First-principles data

At the HSE06 level, SrBi2O6 [P-31m, #162] (under uniaxial strain of +3% in the [11-20] direction) shows an onset of strong absorption (10 per μm) of 3.373 eV, a reflectance at 589 nm of 12.82 %, a refractive index at 589 nm of 2.116, an extinction coefficient at 589 nm of 0.000, a refractive index at 193 nm of 1.972 and an extinction coefficient at 193 nm of 0.603.

According to LDA, Ti2FeCoSb2 [R3m, #160] has a density of states within about 0.2 eV of the Fermi level of 1.084 states/eV per atom, a spin polarisation near the Fermi level of -44.47 % and a largest spin moment on one atom of 0.723 μB.

According to r2SCAN, Co15AgSn4 [P4/mmm, #123] (remark: doubtful) has a shear modulus (Hill average) of 58.20 GPa, a Young's modulus (Hill average) of 153.5 GPa, an elastic constant C11 of 172.6 GPa, an elastic constant C12 of 118.2 GPa, an elastic constant C13 of 125.5 GPa and an elastic constant C33 of 193.2 GPa.

At the PBEsol level, Mg2AsBiO6 [R3, #146] (using the Mg2ScBiO6 cell parameters) shows a bulk modulus of 134 GPa.

According to SevenNet-0+D3(BJ) (machine-learned potential), C5H13Cl3N2Cd [P21] (remark: without LO-TO splitting) has a top optical phonon of 3255 cm⁻¹.

At the PBEsol level, Zr2Pd2InAs [I-42d, #122] shows an elastic constant C33 of 185.8 GPa, an elastic constant C44 of 62.25 GPa, a Poisson's ratio (Hill average) of 0.323, a longitudinal speed of sound in a polycrystal of 5.016 km/s, a transverse speed of sound in a polycrystal of 2.566 km/s and an elastic Debye temperature of 315.8 K.

According to WC, Pd2CuIn [P4/mmm, #123] (biaxially strained by -2% in the (110) plane) has a density of states within about 0.2 eV of the Fermi level of 0.212 states/eV per atom and a mean Fermi velocity of 6.199 10⁵ m/s.

At the MEAM (force field) level, MnFe3 [Pmmn, #59] shows a volume of 11.9 Å³ per atom.